Compound  Symmetry  Method  Mean Bader charge (Mg) [e]  Mean Bader charge (Ga) [e]  Mean Bader charge (Sn) [e]
Ga5Mg6Sn  Immm, #71  r2SCAN  1.51  -1.50  -1.60